First-principles data

With RPBE, we obtain for a (001)-oriented Sm2PbO surface (#129) an adsorption energy of intact CO (RPBE) of -0.40 eV.
Calculations on thortveitite-type Mg2As2O7 (C2/m) with HSE06 hybrid DFT yield a calculated E_g (direct) of 5.56 eV.
With the study of a defect (r2SCAN, against HSE06's band edges, with one trapped carrier's self-interaction removed), we obtain for zirconium-site aluminum (AlZr) in ZrW2O8 (#198) a ΔE_f of the defect at midgap under optimal growth conditions for its formation of 0.74 eV.
Calculations on a (201)-oriented PdCu5Ga2 surface (#55) with r2SCAN meta-GGA yield a γ_surf of 1.26 J/m^2.
With HSE06 hybrid DFT, we obtain for Al4GeO8 (#12) a calculated E_g (direct) of 6.01 eV.
With the study of a defect (r2SCAN+rVV10, along one configuration coordinate), we obtain for scandium-site copper (CuSc) in Ba3ScBi3 (#64) a defect emission linewidth (FWHM) at room temperature of 0.24 eV and a Huang-Rhys factor of the defect of 18.7.
With r2SCAN meta-GGA, we obtain for Hf2CoCuSn2 (#156) a shear modulus G of 72 GPa and a Young's modulus of elasticity of 182 GPa.
With r2SCAN meta-GGA, we obtain for CoRu6Ga (#123) a cell volume per atom of 13.3 Å3/atom.
Calculations on RbGaTe2 (#140) with r2SCAN meta-GGA yield an ε_∞ (r2SCAN) of 6.39.
Calculations on Zr3Bi (#82) with r2SCAN meta-GGA yield a crystal elongation from the Wulff construction of 1, a degree of flatness of the equilibrium particle shape of 1.024, a fractional area of the dominant set of symmetry-equivalent faces on the Wulff polyhedron of 31 %, an average surface energy of the equilibrium crystal shape of 1.33 J/m^2, a formation energy E_f of 5 nm NPs of -0.073 eV atom⁻¹ and an ECS sphericity of 0.96.
With r2SCAN meta-GGA, we obtain for Pd12Cu6Sb (#148) a bulk elastic modulus of 173 GPa.
Calculations on the silicon interstitial (Si_i) in Sc4HfN4 (#166) with r2SCAN meta-GGA yield a binding energy of an extra silicon atom to the host lattice of -0.07 eV, a ΔV on adding one Si atom of 19.7 Å3 and a net spin moment change of the simulation cell after inserting one silicon atom of 0.00 μB.
Calculations on Si3As4 (#121) with r2SCAN+rVV10 yield a shear modulus G of 45 GPa and a Young's modulus of elasticity of 109 GPa.
Calculations on GdNiSb2 (#129) with r2SCAN meta-GGA yield a formation energy per atom of -0.75 eV atom⁻¹.
With r2SCAN meta-GGA, we obtain for a (101)-oriented FeCo2B surface (#62) a γ_surf of 2.69 J/m^2.
With HSE06 hybrid DFT, we obtain for MgZn2Te2S (#44) a calculated energy band gap of 2.60 eV.